DFT results

crystal; space group; functional; ionisation energy of a hydrogen-like donor [meV]; effective Bohr radius of a hydrogenic donor [Å]; static dielectric constant for point-charge screening
ordered MgSiAs1.5P0.5; C2; r²SCAN; 43.5; 15.5; 10.7